Computed values

* trigonal AgAl5 (P-3m1, No. 164), (10-10) slab, film thickness 7.4 Å: DFT-LDA workfunction 4.37 eV
* tetragonal ZrTiCu2Si4 (P4mm, No. 99), neutral Cu_Zr defect, 32-atom supercell, referenced to the pure elements: GGA-PBEsol defect formation energy 3.81 eV
* Cd5SSe4 (C2/m): PET-MAD-S 1.6 (machine-learned potential) average volume per atom 22.4 A^3/atom
* TiGe, (001)-oriented film, around 9 angstroms thick, outermost titanium swapped out for hafnium: GGA-PBEsol workfunction 3.77 eV
* Mg4YAu5 (P4/mmm), Zn substituting for Au (site 1 of 3), 1 in 20: PET-OMat-S (machine-learned potential) ΔE_sub 0.96 eV
* TaRuRh2 (Cmcm): r²SCAN formation energy from the elements -0.49 eV/atom
* tetragonal Ti3MoCu2 (P4/mmm, No. 123): HSEsol mean density of states in a window of roughly ±0.4 eV centred on EF 0.790 states/eV per atom
* rhombohedral NaAgC2N2 (R-3m, No. 166), Cd_Ag defect, 1 in every 4 substituted: DFT-LDA (remark: doubtful) total magnetic moment per cell 0.000 Bohr magnetons, max. atomic spin moment ms 0.000 Bohr magnetons
* rutile plumbic oxide, Cl_O defect, 1 in every 16 substituted: MACE-MPA-0 (machine-learned potential) ΔE_sub 0.56 eV
* triclinic BaVSnF6 (P1, No. 1), neutral Va_F defect (site 6 of 6), 27-atom host supercell: r²SCAN total magnetic moment per cell 8 Bohr magnetons, max. atomic spin moment ms 2.408 Bohr magnetons
* tetragonal MgPt8 (I4/mmm, No. 139), (110) slab, film thickness 17.6 Å: rev-vdW-DF2 (remark: doubtful: it includes the strain energy of another functional's geometry) surface energy per unit area 2.23 J/m²
* YNp3Sb4 (Pm-3m): HSE theoretical energy gap 0.00 eV
* monoclinic ScAg3AsPO8 (Cm, No. 8): GGA-PBEsol formation energy from the elements -1.61 eV/atom
* monoclinic Ag2Al (C2/c, No. 15), (001) slab, film thickness 4.6 Å: MGGAC workfunction 4.62 eV
* rhombohedral CsBrF6 (cesium hexafluorobromate(V)) (R-3m, No. 166), Cl_Br defect, 1 in every 4 substituted: r²SCAN ΔE_sub 2.54 eV
* tetragonal ZrV2Ru3 (P4/mmm, No. 123), (110) slab, film thickness 8.4 Å: r²SCAN ⟨dNN⟩ 2.544 angstrom, separation of the film's two opposite outermost atomic planes 6.897 angstrom, separation of the closest pair of atoms 2.445 angstrom
* monoclinic Cs6Fe2O5 (Cm, No. 8), Rb_Cs defect (18-fold site), 1 in every 12 substituted: HSE theoretical maximum bandgap in the neighbourhood of the Fermi energy 2.612 eV, theoretical gap between the highest occupied and lowest unoccupied levels 2.612 eV, total magnetic moment per cell 0.000 Bohr magnetons, max. atomic spin moment ms 3.394 Bohr magnetons
* monoclinic GaI2 (digallium tetraiodide) (C2/m, No. 12): HSE06+D3(BJ) theoretical maximum bandgap in the neighbourhood of the Fermi energy 1.980 eV, theoretical gap between the highest occupied and lowest unoccupied levels 1.980 eV
* FrNaH2 (P4/nmm), (100) surface, 9.0 Å film: GGA-PBEsol theoretical energy gap 2.56 eV
* trigonal Pb3Se2Te (P-3m1, No. 164), (11-20) slab, film thickness 8.8 Å: SevenNet-0 (machine-learned potential) surface energy per unit area 0.21 J/m²
* hexagonal Zr5AlSn3 (P63/mcm, No. 193): HSE mean density of states in a window of roughly ±0.4 eV centred on EF 0.518 states/eV per atom
* monoclinic La3Pd2Sn4 (C2/m, No. 12), (010) slab, film thickness 7.0 Å: SOGGA workfunction 3.64 eV
* orthorhombic LuSn2 (Cmcm, No. 63), (001) slab, film thickness 4.3 Å: GGA-PBEsol surface energy per unit area 0.92 J/m²
* monoclinic Cu4Ga3FeS8 (C2, No. 5): HSE theoretical energy gap 1.20 eV